First-principles data

Q: What does PBEsol give for CaGe2 (space group P-3m1)?
A: The shear modulus (VRH average) is 28.78 GPa, the E_Hill is 73.31 GPa, the E − E(R-3m) is 11.72 meV/atom, the isotropic Poisson ratio (VRH) is 0.274, the aggregate compressional wave velocity VP is 4.498 km/s and the aggregate shear-wave velocity VS is 2.511 km/s.

Q: What does rigid-ion Morse (force field) give for Ba3Sn2O7 (space group I4/mmm)?
A: The average volume per atom is 15.4 Å³ per atom.

Q: What does PBEsol give for SiGe (space group P3m1) (at 4 GPa)?
A: The length of lattice vector a is 3.856 Å, the unit-cell parameter c is 12.74 Å, the density is 4.079 g/cm³, the nearest-neighbor distance averaged over all atoms is 2.357 Å, the shortest bond length from Ge to its first coordination sphere is 2.366 Å and the maximum distance from Ge to its first-shell neighbors is 2.424 Å.

Task: estimate the vdW-DF-C09 result for LiCo3O6 (space group C2/m).
Answer: maximum site-projected spin moment 0.536 Bohr magnetons